{"formula": "HfTa2O6", "sg": "P-3m1, #164", "xc": "MACE-MPA-0 (machine-learned potential)", "remark": "doubtful: it relaxed to a cell whose proportions differ from the given one's by over 8%", "lowest zone-centre optic mode frequency (negative when imaginary) [cm-1]": 61.13}
{"formula": "B2PN", "sg": "P-4m2, #115", "xc": "r2SCAN meta-GGA", "lowest zone-centre optic mode frequency (negative when imaginary) [cm-1]": 425.6}
{"formula": "CoAg", "sg": "P-6m2, #187", "xc": "PET-OMat-S (machine-learned potential)", "lowest zone-centre optic mode frequency (negative when imaginary) [cm-1]": 84.42}
{"formula": "ScCu2AlO4", "sg": "P-3m1, #164", "case": "cell parameters taken from ScCu2GaO4", "xc": "DFT (PBEsol)", "lowest zone-centre optic mode frequency (negative when imaginary) [cm-1]": 60.99, "relative permittivity εr (electronic contribution, averaged over directions)": 5.755, "long-wavelength index of refraction (isotropic average)": 2.399, "optical birefringence (extraordinary minus ordinary)": -0.224}